First-principles data

When WMo3S8 in Imm2 (+3% biaxial strain in the (010) plane) is calculated with PET-OMat-S+D3(BJ) (machine-learned potential), the E$_{strained}$ − E$_{unstrained}$ is 25.45 meV per atom and the ⟨σ$_∥$⟩ (tension positive) is 7.427 GPa.
When CNa$_2$O$_3$ in #12 (under biaxial strain of -1.5% in the (001) plane) is calculated with r2SCAN, the E$_{strained}$ − E$_{unstrained}$ is 2.072 meV per atom and the ⟨σ$_∥$⟩ (tension positive) is -2.000 GPa.
We ran MACE-MPA-0 (machine-learned potential) on N$_3$TaW$_2$ in #155 (under biaxial strain of +3% in the (0001) plane) and found that its E$_{strained}$ − E$_{unstrained}$ is 39.44 meV per atom and its ⟨σ$_∥$⟩ (tension positive) is 17.86 GPa.
When CaMn4O8 in R-3m (-0.5% biaxial strain in the (0001) plane) is calculated with SevenNet-0 (machine-learned potential), the E$_{strained}$ − E$_{unstrained}$ is 0.463 meV per atom and the ⟨σ$_∥$⟩ (tension positive) is -1.116 GPa.
We ran PET-OMat-S (machine-learned potential) on Fe$_2$Ni$_3$Pt$_3$ in #99 (under biaxial strain of -1% in the (001) plane) and found that its E$_{strained}$ − E$_{unstrained}$ is 2.123 meV per atom and its ⟨σ$_∥$⟩ (tension positive) is -2.615 GPa.
We ran MACE-MPA-0 (machine-learned potential) on Na$_2$O$_{12}$SrV$_4$ in #125 (uniaxial strain ε = +3% along [110]) and found that its E$_{strained}$ − E$_{unstrained}$ is 2.441 meV per atom and its longitudinal stress in uniaxial tension (+) or compression (−) is 1.701 GPa.
We ran r2SCAN on Ba$_2$BiO$_6$Ta in #87 (uniaxial strain ε = -1.2% along [001]) and found that its E$_{strained}$ − E$_{unstrained}$ is 1.693 meV per atom and its longitudinal stress in uniaxial tension (+) or compression (−) is -2.925 GPa.
We ran PET-OMAD-S (machine-learned potential) on Ge$_2$SiSn in #160 (under biaxial strain of +2% in the (0001) plane) and found that its E$_{strained}$ − E$_{unstrained}$ is 7.076 meV per atom and its ⟨σ$_∥$⟩ (tension positive) is 2.299 GPa.